Computed values

Formula; Functional; Speed of sound (longitudinal, polycrystalline) [km/s]; vt (polycrystal) [km/s]; Debye temperature from elastic wave velocities [K]; experimental value
rock-salt AgBr; GGA-PBEsol; 3.122; 1.248; 148.3; longitudinal speed of sound = 2.9 km/s, Debye temperature = 140 K (calorimetric, Debye fit near T = 0.3 theta)